First-principles data

Within HSE06 with spin-orbit coupling where it matters, at 300 K, CaCd₃O₄ (Cmmm, No. 65) is found to have a density of states effective mass for electrons mde with the HSE06 hybrid functional of 0.22 m_e.
Within HSE06 with spin-orbit coupling where it matters, at 300 K, Ba₂UO₅ (C2/c, No. 15) is found to have a density of states effective mass for electrons mde with the HSE06 hybrid functional of 18.05 m_e.
Within HSE06 with spin-orbit coupling where it matters, at 300 K, pyrochlore Cd₂Nb₂O₇ is found to have a density of states effective mass for electrons mde with the HSE06 hybrid functional of 0.37 m_e.
Within HSE06 with spin-orbit coupling where it matters, at 300 K, Mg₂Ge₃O₈ (R3̄m, No. 166) is found to have a density of states effective mass for electrons mde with the HSE06 hybrid functional of 0.33 m_e.